{"compound": "Li2BaTe2", "space_group": "P-3m1, No. 164", "method": "an independent-particle absorption spectrum (r2SCAN+rVV10, shifted to HSE06's gap)", "limiting solar efficiency of a film 30 nm thick [%]": 0.93, "calculated height of the onset of absorption above the band gap [eV]": 0.48, "birefringence at 589 nm": 0.024, "refractive index at 589 nm": 2.42}
{"compound": "HgIn4P4S", "space_group": "Cm, No. 8", "method": "an independent-particle absorption spectrum (r2SCAN+rVV10, shifted to HSE06's gap)", "limiting solar efficiency of a film 30 nm thick [%]": 9.3, "calculated height of the onset of absorption above the band gap [eV]": 0.06, "birefringence at 589 nm": 0.168, "refractive index at 589 nm": 3.33}
{"compound": "MnIn2F6", "space_group": "P-1, No. 2", "method": "an independent-particle absorption spectrum (r2SCAN+rVV10, shifted to HSE06's gap)", "limiting solar efficiency of a film 30 nm thick [%]": 0.022, "calculated height of the onset of absorption above the band gap [eV]": 0.27, "birefringence at 589 nm": 0.178, "refractive index at 589 nm": 1.76}
{"compound": "pyrochlore Mn2In2O7", "method": "an independent-particle absorption spectrum (r2SCAN+rVV10, shifted to HSE06's gap)", "limiting solar efficiency of a film 30 nm thick [%]": 0.174, "calculated height of the onset of absorption above the band gap [eV]": 0.99, "birefringence at 589 nm": 0.000, "refractive index at 589 nm": 2.59}
{"compound": "Cd4BeTe5", "space_group": "I-4, No. 82", "method": "an independent-particle absorption spectrum (r2SCAN, shifted to G0W0's gap)", "limiting solar efficiency of a film 30 nm thick [%]": 4.58, "calculated height of the onset of absorption above the band gap [eV]": 0.03, "birefringence at 589 nm": 0.012, "refractive index at 589 nm": 2.91}
{"compound": "ZnIn2SnP4", "space_group": "I-42m, No. 121", "method": "an independent-particle absorption spectrum (r2SCAN+rVV10, shifted to HSE06's gap)", "limiting solar efficiency of a film 30 nm thick [%]": 9.3, "calculated height of the onset of absorption above the band gap [eV]": 0.06, "birefringence at 589 nm": 0.016, "refractive index at 589 nm": 3.53}
{"compound": "MgCd4S5", "space_group": "I-4, No. 82", "method": "an independent-particle absorption spectrum (r2SCAN, shifted to G0W0's gap)", "limiting solar efficiency of a film 30 nm thick [%]": 1.39, "calculated height of the onset of absorption above the band gap [eV]": 0.02, "birefringence at 589 nm": 0.001, "refractive index at 589 nm": 2.28}
{"compound": "half-Heusler ZrNiSn", "space_group": "F-43m", "method": "an independent-particle absorption spectrum (r2SCAN+rVV10, shifted to HSE06's gap)", "limiting solar efficiency of a film 30 nm thick [%]": 7.67, "calculated height of the onset of absorption above the band gap [eV]": 0.64, "birefringence at 589 nm": 0.000, "refractive index at 589 nm": 4.35}
{"compound": "BaZnPF", "space_group": "P4/nmm, No. 129", "method": "an independent-particle absorption spectrum (r2SCAN+rVV10, shifted to HSE06's gap)", "limiting solar efficiency of a film 30 nm thick [%]": 1.11, "calculated height of the onset of absorption above the band gap [eV]": 1.41, "birefringence at 589 nm": 0.366, "refractive index at 589 nm": 2.80}
{"compound": "MgHgTe2", "space_group": "I-42d, No. 122", "method": "an independent-particle absorption spectrum (r2SCAN+rVV10, shifted to HSE06's gap)", "limiting solar efficiency of a film 30 nm thick [%]": 10.13, "calculated height of the onset of absorption above the band gap [eV]": 0.04, "birefringence at 589 nm": 0.032, "refractive index at 589 nm": 3.19}